With DFT (r2SCAN), we obtain for the (110) surface of SiO2 [C2221] (4.4 Å film) an average nearest-neighbor distance of 1.623 angstrom, a geometric slab thickness excluding atomic radii of 2.233 angstrom and a minimum interatomic distance of 1.604 angstrom.
Calculations on a two-dimensional structure of CdI2-type Se2Sn (4-layer stack) with PBE+D3(BJ) yield an average nearest-neighbor distance of 2.726 angstrom, a thickness d from the bottommost to the topmost atom of 21.28 angstrom and an average layer-to-layer distance of 6.029 angstrom.
Calculations on the (001) surface of Mg4ZnO5 [Immm] (7.4 Å film) with DFT (LDA) yield an average nearest-neighbor distance of 2.013 angstrom, a geometric slab thickness excluding atomic radii of 5.800 angstrom and a minimum interatomic distance of 1.978 angstrom.
With DFT-PBE, we obtain for the (100) facet of tetragonal NaSbZn [No. 129] (slab thickness = 8.9 Å) an average nearest-neighbor distance of 2.847 angstrom, a geometric slab thickness excluding atomic radii of 6.876 angstrom and a minimum interatomic distance of 2.629 angstrom.
Calculations on the (010) facet of orthorhombic GeNiPdSi [No. 26] (slab thickness = 5.9 Å) with DFT-PBEsol yield an average nearest-neighbor distance of 2.338 angstrom, a geometric slab thickness excluding atomic radii of 4.744 angstrom and a minimum interatomic distance of 2.296 angstrom.
Calculations on the (110) facet of alpha-BMo (slab thickness = 6.6 Å) with DFT-PBE yield an average nearest-neighbor distance of 2.008 angstrom, a geometric slab thickness excluding atomic radii of 5.369 angstrom and a minimum interatomic distance of 1.764 angstrom.
Calculations on the (110) facet of face-centered cubic Ag (slab thickness = 8.5 Å) with DFT (LDA) yield an average nearest-neighbor distance of 2.768 angstrom, a geometric slab thickness excluding atomic radii of 6.915 angstrom and a minimum interatomic distance of 2.767 angstrom.
Calculations on the (11-20) facet of rhombohedral AsGaInN [No. 160] (slab thickness = 7.4 Å) with DFT (LDA) yield an average nearest-neighbor distance of 2.060 angstrom, a geometric slab thickness excluding atomic radii of 6.676 angstrom and a minimum interatomic distance of 1.838 angstrom.
Calculations on the (110) facet of cubic MgO [No. 225] (slab thickness = 9.0 Å) with DFT-PBE yield an average nearest-neighbor distance of 2.047 angstrom, a geometric slab thickness excluding atomic radii of 7.424 angstrom and a minimum interatomic distance of 2.016 angstrom.
With DFT-PBEsol, we obtain for the (11-20) facet of trigonal BiGa2InSb2 [No. 156] (slab thickness = 6.7 Å) an average nearest-neighbor distance of 2.697 angstrom, a geometric slab thickness excluding atomic radii of 5.208 angstrom and a minimum interatomic distance of 2.631 angstrom.
With DFT-PBEsol, we obtain for the (100) surface of Pb5Se3Te2 [C2/m] (19.1 Å film) an average nearest-neighbor distance of 2.956 angstrom, a geometric slab thickness excluding atomic radii of 17.48 angstrom and a minimum interatomic distance of 2.773 angstrom.
Calculations on the (100) facet of monoclinic N6Ti5Zr [No. 12] (slab thickness = 19.2 Å) with DFT-PBEsol yield an average nearest-neighbor distance of 2.083 angstrom, a geometric slab thickness excluding atomic radii of 17.32 angstrom and a minimum interatomic distance of 2.027 angstrom.
Calculations on the (001) facet of cubic GaS8V4 [No. 216] (slab thickness = 4.8 Å) with DFT-PBEsol yield an average nearest-neighbor distance of 2.267 angstrom, a geometric slab thickness excluding atomic radii of 2.794 angstrom and a minimum interatomic distance of 2.239 angstrom.
With r2SCAN+D3(BJ), we obtain for a two-dimensional structure of trigonal Ga2SSe [No. 156] (layer count 1) an average nearest-neighbor distance of 2.393 angstrom, a thickness d from the bottommost to the topmost atom of 4.668 angstrom and a lattice parameter a of 3.664 angstrom.
With DFT-PBEsol, we obtain for the (11-20) facet of LiNbO3-type LiO3Os (slab thickness = 10.1 Å) an average nearest-neighbor distance of 1.878 angstrom, a geometric slab thickness excluding atomic radii of 10.12 angstrom and a minimum interatomic distance of 1.754 angstrom.
Calculations on the (11-20) facet of delafossite AlAuO2 [No. 166] (slab thickness = 5.8 Å) with DFT-PBEsol yield an average nearest-neighbor distance of 1.874 angstrom, a geometric slab thickness excluding atomic radii of 4.468 angstrom and a minimum interatomic distance of 1.779 angstrom.
Calculations on the (100) facet of B19 IrW (slab thickness = 13.3 Å) with DFT (r2SCAN) yield an average nearest-neighbor distance of 2.660 angstrom, a geometric slab thickness excluding atomic radii of 11.09 angstrom and a minimum interatomic distance of 2.633 angstrom.
Calculations on the (311) facet of cubic F2Sr (slab thickness = 13.9 Å) with DFT-PBEsol yield an average nearest-neighbor distance of 2.395 angstrom, a geometric slab thickness excluding atomic radii of 12.90 angstrom and a minimum interatomic distance of 2.252 angstrom.
With DFT-PBE, we obtain for the (110) facet of HP3-S2Si (slab thickness = 12.0 Å) an average nearest-neighbor distance of 2.104 angstrom, a geometric slab thickness excluding atomic radii of 11.84 angstrom and a minimum interatomic distance of 1.951 angstrom.
Calculations on the (110) facet of L10-ordered GaMn (slab thickness = 7.7 Å) with DFT-PBE yield an average nearest-neighbor distance of 2.628 angstrom, a geometric slab thickness excluding atomic radii of 6.093 angstrom and a minimum interatomic distance of 2.604 angstrom.
Calculations on a two-dimensional structure of hexagonal Se2Ta [No. 194] (2-layer stack) with PBE+D3(BJ) yield an average nearest-neighbor distance of 2.597 angstrom, a thickness d from the bottommost to the topmost atom of 9.732 angstrom and an average layer-to-layer distance of 6.361 angstrom.
With DFT (LDA), we obtain for the (10-10) surface of YTaC2 [R-3m] (4.7 Å film) an average nearest-neighbor distance of 2.109 angstrom, a geometric slab thickness excluding atomic radii of 3.718 angstrom and a minimum interatomic distance of 1.952 angstrom.
With DFT-PBE, we obtain for the (010) facet of orthorhombic CaF2 [No. 62] (slab thickness = 7.3 Å) an average nearest-neighbor distance of 2.268 angstrom, a geometric slab thickness excluding atomic radii of 6.214 angstrom and a minimum interatomic distance of 2.259 angstrom.
With DFT (LDA), we obtain for the (11-20) facet of rhombohedral Al2AsIn3P4 [No. 160] (slab thickness = 8.1 Å) an average nearest-neighbor distance of 2.412 angstrom, a geometric slab thickness excluding atomic radii of 7.125 angstrom and a minimum interatomic distance of 2.317 angstrom.
With DFT-PBEsol, we obtain for the (010) facet of orthorhombic Si4TiZr [No. 38] (slab thickness = 3.6 Å) an average nearest-neighbor distance of 2.436 angstrom, a geometric slab thickness excluding atomic radii of 2.769 angstrom and a minimum interatomic distance of 2.362 angstrom.
Calculations on the (010) facet of triclinic Al4Mg [No. 2] (slab thickness = 18.8 Å) with DFT-PBEsol yield an average nearest-neighbor distance of 2.802 angstrom, a geometric slab thickness excluding atomic radii of 17.76 angstrom and a minimum interatomic distance of 2.696 angstrom.
Calculations on a two-dimensional structure of rhombohedral NbSTe [No. 160] (2-layer stack) with PBE+D3(BJ) yield an average nearest-neighbor distance of 2.572 angstrom, a thickness d from the bottommost to the topmost atom of 9.660 angstrom and an average layer-to-layer distance of 6.276 angstrom.
Calculations on the (001) facet of rock-salt HfN (slab thickness = 13.6 Å) with DFT-PBE yield an average nearest-neighbor distance of 2.222 angstrom, a geometric slab thickness excluding atomic radii of 11.52 angstrom and a minimum interatomic distance of 2.127 angstrom.
With DFT-PBEsol, we obtain for the (110) facet of tetragonal InN5Sc3Y [No. 107] (slab thickness = 4.6 Å) an average nearest-neighbor distance of 2.164 angstrom, a geometric slab thickness excluding atomic radii of 2.431 angstrom and a minimum interatomic distance of 2.075 angstrom.
Calculations on the (11-20) facet of rhombohedral C3NTi4 [No. 166] (slab thickness = 4.5 Å) with DFT-PBEsol yield an average nearest-neighbor distance of 2.086 angstrom, a geometric slab thickness excluding atomic radii of 3.083 angstrom and a minimum interatomic distance of 2.035 angstrom.
Calculations on the (001) facet of epsilon-AuSn2 (slab thickness = 11.8 Å) with DFT-PBEsol yield an average nearest-neighbor distance of 2.704 angstrom, a geometric slab thickness excluding atomic radii of 9.356 angstrom and a minimum interatomic distance of 2.682 angstrom.
Calculations on the (11-20) facet of trigonal O3ScY [No. 156] (slab thickness = 7.1 Å) with DFT-PBE yield an average nearest-neighbor distance of 2.070 angstrom, a geometric slab thickness excluding atomic radii of 5.634 angstrom and a minimum interatomic distance of 2.004 angstrom.